First-principles data

| Crystal | Case | Method | Net spin on all the Al atoms [electrons] | Net spin on all the Ga atoms [electrons] | Net spin on all the Mg atoms [electrons] | Net spin on all the O atoms [electrons] |
|---|---|---|---|---|---|---|
| α-Al2O3 | nearest-neighbor Ga_Al–Mg_Al pair, charge 0, spin 1/2, about C1 symmetry | DFT-HSE06 | -0.01 | 0.00 | 0.00 | 1.02 |